{"formula": "ScCu₂GaO₄", "sg": "P3̄m1", "case": "under biaxial strain of +1.5% in the (0001) plane", "xc": "DFT-r2SCAN", "a [Å]": 3.146, "c lattice constant [Å]": 11.37, "mass density [g cm⁻³]": 5.212, "mean nearest-neighbor separation [Å]": 1.896, "d_min(O–first shell) [Å]": 1.831, "longest center-to-vertex distance in the O coordination polyhedron [Å]": 2.050}
{"formula": "MgRuPdIn", "sg": "F4̄3m", "case": "under biaxial strain of -2.4% in the (111) plane", "xc": "DFT-HSE06", "calculated bandgap energy [eV]": 0.00}
{"formula": "zinc germanium nitride (ZnGeN₂)", "sg": "I4̄2d", "xc": "DFT-HSE06", "calculated min. direct gap [eV]": 3.018, "mh* (harmonic average over directions) [m₀]": 0.498, "modulus of rigidity (Hill average) [GPa]": 105.2, "Young's modulus (Voigt–Reuss–Hill average) [GPa]": 265.8, "elastic tensor component C11 [GPa]": 273.6, "elastic tensor component C12 [GPa]": 136.9, "measured": "ZnGeN2 (Pna21): band gap 3.2 eV"}
{"formula": "MgNb₂Ti", "sg": "P4/mmm", "xc": "DFT-r2SCAN", "average volume per atom [Å³/atom]": 18.4}
{"formula": "LaAuSn", "sg": "F-43m", "xc": "DFT-PBEsol", "average volume per atom [Å³/atom]": 27.2}
{"formula": "VRuIrGa", "sg": "F-43m", "xc": "DFT-PBEsol", "lowest zone-centre optic mode frequency (negative when imaginary) [cm⁻¹]": 178.5}
{"formula": "Ti₂TaAl₅", "sg": "Pmmm", "xc": "DFT-r2SCAN", "formation energy from the elements [eV per atom]": -0.42}
{"formula": "alpha-PbO2-type tin dioxide", "xc": "DFT-r2SCAN", "formation energy from the elements [eV per atom]": -1.85, "measured": "SnO2 (tetragonal, P42/mnm): formation enthalpy -2.006 eV/atom (298 K)"}